Computed values

Calculations on dissociative ionization of gas-phase WH2F2 by electron impact to give WHF2⁺ + H + 2e⁻ with PBE0-D3(BJ)//ωB97X-D3(BJ) (remark: not checked against measurements; a ground state's spin is unsure) yield a minimum energy thermochemically required for the reaction at 0 K of 11.10 eV.
Calculations on a free pair of neutral beryllium and aluminum atoms (lowest-lying state found, rV(r)/(Z_1Z_2) in atomic units) with scalar-relativistic r2SCAN (remark: not checked against measurements) yield a screening function χ at an internuclear separation of 0.6 Å of 0.0859, a screening function χ at an internuclear separation of 0.7 Å of 0.0623, a screening function χ at an internuclear separation of 0.8 Å of 0.0470, a screening function χ at an internuclear separation of 0.9 Å of 0.0367, a screening function χ at an internuclear separation of 1 Å of 0.0294 and a screening function χ at an internuclear separation of 1.1 Å of 0.0235.
With r2SCAN+rVV10, we obtain for the ligand transfer O* + SiF4 → O-SiF3* + F*, which hands F to a top Hf atom (originally bonded to 5 O) on bare amorphous HfO2 (1.19 nm² cell) (remark: a ligand has nearly transferred in the adsorbed state; one patch of a glass that a learned potential made) a ΔZPE_ads (before reaction) of 0.03 eV.
With HSE06 on r2SCAN geometries, we obtain for an O atom (bonded to 3 In and 1 Zn at 2.02 to 2.35 Å) in amorphous In-Ga-Zn oxide (In:Ga:Zn = 2:2:1) (defect-free, quenched sample 6) (remark: such values missed their lab check; a learned potential made the glass) a ¹⁷O QCC (C_Q) of -1.99 MHz.
Calculations on a free-standing (010) film of 6 cation layers cut from monoclinic (P21/c) ZrO2 (with 2 × (O added as a peroxide) on each face per 27 Å² cell) with r2SCAN+rVV10 (remark: not checked against measurements) yield a mean surface M–(μ_4-O) bond distance of 2.21 Å, an avg. Bader charge of surface O (CN = 4) of -1.35 e, a mean bond length of peroxide O bound to 2 cations (at the surface) of 2.17 Å and a mean Bader charge of peroxide O bound to 2 cations (at the surface) of -0.65 e.
Calculations on one Sb atom on free-standing monolayer 1H-MoSe2 with O in place of one Se of the upper face (where it lands from above, in a periodic sheet of 81 atoms) with HSE06+rVV10 on r2SCAN+rVV10 geometries yield an E_HOMO vs. vacuum level on the side with the atom of -5.57 eV and a lowest unoccupied molecular orbital (LUMO) energy with respect to the vacuum on the atom's side of the sheet of -3.96 eV.
Calculations on polar orthorhombic (Pca21) Hf0.5Zr0.5O2 with In on 12.5% of the cation sites and compensating vacancies on 3.12% of the O sites (stress-free, one quasi-random Hf14Zr14In4O62 cell, lowest unconstrained path found for polarization reversal in 32 formula units) with PBEsol (remark: not checked against measurements) yield a barrier height for polarization switching of 22.0 meV per formula unit.
With PBEsol, we obtain for wurtzite ZnO with Mg on 16.7% of the cation sites ((0001) film at -3% biaxial strain, one quasi-random Zn40Mg8O48 cell, lowest unconstrained path found for polarization reversal in 48 formula units) (remark: not checked against measurements) a barrier height for polarization switching of 65.4 meV per formula unit.
Calculations on a nearest-neighbor O_C–Vac_C pair in 3C-silicon carbide (lowest-energy state along the hop path) with r²SCAN (remark: a rival form or path lies close; not checked against measurements) yield a min eig(Pij), elastic dipole tensor, q = +2, EF − E_VBM = 0 (positive for expansion) of -20.5 eV, an elastic dipole tensor, middle principal component, q = +2, EF at VBM, positive if the defect expands the lattice of -6.8 eV and a highest elastic dipole principal value for the defect with charge +2, Fermi level at the top of the valence band (expansion positive) of 20.8 eV.
With HSE06-D3(BJ)//r2SCAN+rVV10, we obtain for the reaction O-H* + Hf(NMe2)4 → O-Hf(NMe2)3* + HNMe2 (Hf(NMe2)4 = tetrakis(dimethylamido)hafnium) on amorphous InGaZnO4 surface with an OH density of 6.9 nm⁻² (in-plane cell area 1.16 nm²) (remark: r2SCAN+rVV10 missed its lab check on barriers; a lower path may exist; one patch of a glass that a learned potential made; the slab has a lower form) a ΔE‡ relative to the separated reactants of -1.96 eV.
With r2SCAN+rVV10, we obtain for an adatom of Sb on free-standing monolayer 2H-WSe2 a preferred charge state when the Fermi level lies at the middle of the band gap of 0.00 e.
With r²SCAN, we obtain for C_N in beta-silicon nitride (q = -1, 3-fold coordinated N site, host N–Si bond lengths 1.73–1.74 Å) an average net Bader charge of 3 silicon atoms at a distance of 1.7 Å from the defect centre of 3.02 e, a QTAIM charge of a single N atom 2.8 Å away from the defect centre of -2.32 e, an average net Bader charge of 8 nitrogen atoms at a distance of 2.9 Å from the defect centre of -2.32 e, a QTAIM charge of a single Si atom 3.0 Å away from the defect centre of 3.08 e and an average net Bader charge of 2 nitrogen atoms at a distance of 3.2 Å from the defect centre of -2.32 e.
Calculations on an N atom (in C11H24HfN3; bonded to 2 C and Hf; one of 2 alike) of reacted HfCp(NMe2)3 (turned into C11H24HfN3 (with H from the slab, on O)) on OH-terminated amorphous SiO2 (4.1 OH nm⁻²) (surface coverage 0.69 nm⁻²) with r2SCAN on r2SCAN+rVV10 geometries (remark: one small patch, and a learned potential made the glass; the surface is metastable, as it has a lower form; other products may be lower) yield a ground-state q_Bader(N) of -1.27 e, a Bader charge of N with the core hole (hole charge included) of -1.20 e and a number of electrons gained by the adsorbate on core-hole formation from Bader analysis, which overestimates the charge transfer of 0.10.
With HSEsol, we obtain for Zn_Ga in β-gallium oxide (No. 12) (ground-state configuration in each charge state) (remark: not checked against measurements) a relaxation volume of the defect with charge +1, electron chemical potential at the VBM of 5.8 Å³ and an Ω_rel for q = +1 with EF at the conduction-band minimum of 12.9 Å³.
Calculations on an O atom (neighbours Ga at 1.83 Å (which has 4 O), Ga at 1.90 Å (4 O), Ga at 2.01 Å (4 O); 2.27 Å from the defect) at an O vacancy holding one H (charge +1; as H on metal; the missing O was bonded to 3 Ga; nearest metals Ga at 1.8 Å, Ga at 1.8 Å, Ga at 2.2 Å, Ga at 3.5 Å and Ga at 3.9 Å) in a-In-Ga-O (cation ratio In:Ga = 1:5) with HSE06 ΔSCF on r2SCAN geometries (remark: not checked against measurements; a learned potential made the glass; without the cell's charged background, about 0.2 eV higher per unit of positive charge) yield an O 1s core-level shift (CLS) from the mean O binding energy in the pristine film of 0.43 eV.
Calculations on the band of the Si-O stretch of OH bonded to Si (2 modes per cell) at the reacting site before the step O-H* + HfCl4 → O-HfCl3* + HCl on OH/H-terminated Si(100)-(2×1) (one of each per dimer, all OH on the same side of the dimer row) (1.2 nm² per periodic cell) with r2SCAN+rVV10 yield a harmonic frequency ω of the band's lowest-frequency mode of 802 cm-1 and an ω_harm (highest mode of the band) of 816 cm-1.